Calculated properties

formula  symmetry  case  method  remark  result  observed
ScMn3Ni6Cu6  R3  -  PBEsol  -  DOS within ~0.4 eV of EF 0.648 states/eV per atom; spin polarisation near the Fermi level 2.32 %; largest single-site spin moment (m_max) 3.350 μ_B; ΔE_mix vs. R32 Sc2Ni3Cu3 and R32 Mn2Ni3Cu3 -5.063 meV atom⁻¹  -
Co7 Fe3  P-6m2  Zn atom occupying a Co lattice site (site 1 of 4), 14.3% Zn  PBEsol  -  lattice parameter a 2.467 Å; c 20.29 Å; average bond length at the dopant site (12 nearest neighbors) 2.523 Å; relative change in volume per atom 4.787 %  -
hexagonal perovskite Ba3LaRu2O9  -  neutral interstitial Ag atom, 30-atom cell  r²SCAN  -  maximum displacement of a host atom from its unrelaxed position 0.506 Å  -
ReTe2  -  sheet  HSE06  -  E_vac − E_VBM 5.05 eV  -
Co1 Mn2 Ni8 Pt1  P2/m  -  HSE06  -  DOS within ~0.4 eV of EF 0.266 states/eV per atom; spin polarisation near the Fermi level -15.94 %; largest single-site spin moment (m_max) 3.847 μ_B  -
H4NCl  P-43m  -  SevenNet-l3i5 (machine-learned potential)  -  longitudinal sound speed in the polycrystalline material 5.185 km s⁻¹; transverse acoustic velocity vT in polycrystalline form 2.708 km s⁻¹; Debye temperature from elastic wave velocities 423.1 K  H4NCl (solid, Pm-3m): Debye temperature = 270 K (from elastic constants)
ScNiCu  Cmcm  (100) surface, 5.9 Å film  LDA  doubtful: it includes the strain energy of another functional's geometry  specific surface energy 2.14 J m⁻²  -
Br4 Hg1 In1 Pb1 Tl1  Cm  -  MS0  -  cell volume per atom 34.6 Å3/atom  -
AuCu5  Cmmm  -  HSE06  -  DOS within ~0.4 eV of EF 0.215 states/eV per atom  -
Ge2 Hf1 Ni1  P4/nmm  -  PBEsol  -  C33 199.2 GPa; C44 97.17 GPa; Poisson's ratio (Hill) 0.269; longitudinal sound speed in the polycrystalline material 4.838 km s⁻¹; transverse acoustic velocity vT in polycrystalline form 2.722 km s⁻¹; Debye temperature from elastic wave velocities 361.8 K  -
CsBr2  I4/mmm  -  PET-MAD-S 1.6 (machine-learned potential)  -  cell volume per atom 45.0 Å3/atom  -
Cu5 Pt2  C2/c  (001)-oriented surface, 17.0 Å film  HSE03  -  DOS within ~0.2 eV of EF 0.274 states/eV per atom  -
RhPt8Al2  C2/m  (001) surface, 11.8 Å film  PET-OMAD-S (machine-learned potential)  -  specific surface energy 1.95 J m⁻²  -
Cu2 Ni3 Sn2  Cm  (010)-oriented surface, 9.7 Å film  HISS  -  DOS within ~0.2 eV of EF 0.358 states/eV per atom  -
Pd5SnSe  P4/mmm  -  LDA  -  DOS within ~0.4 eV of EF 0.585 states/eV per atom  -
1T-VS2  P-3m1  Te atom occupying a vanadium lattice site, 25% Te  rVV10  -  lattice parameter a 3.505 Å; c 5.643 Å; average bond length at the dopant site (6 nearest neighbors) 2.616 Å; relative change in volume per atom 13.34 %  -